Crystal	Case	Method	Remark	EB(Ti 2p3/2) − EB(substrate Ti 2p3/2) [eV]
(001)-oriented anatase TiO2 after surface hydroxylation (4.7 × 10¹⁴ terminal OH groups/cm²)	Ti atom (in C4H11O3Ti; bonded to 3 O, and to 2 O of the surface) of the adsorbed product of the step O-Ti(OEt)3* + H2O → O-Ti(OH)(OEt)2* + EtOH (earlier: Ti(OEt)4 monomer binds at O-H and loses OEt as EtOH), at a coverage of 0.78/nm²	HSE06 ΔSCF on r2SCAN+rVV10 geometries	its lab check passed, but had no case like this; the real surface's full reconstruction is left out; the product may have lower forms; less sure for a transition metal in a compound	-0.81
bare C54-phase TiSi2(001)	surface Ti atom (bonded to 7 Si, and to O of the adsorbate; 0.1 Å above the adsorbate-free surface's top heavy atom) beside intact adsorbed SiMe3(OMe), at a coverage of 0.64/nm²	PBEsol ΔSCF on r2SCAN+rVV10 geometries	its lab check passed, but had no case like this; the thin slab distorts; the surface is metastable, as it has a lower form; at best metastable, as a reacted form is lower; a bond of the surface opens	0.69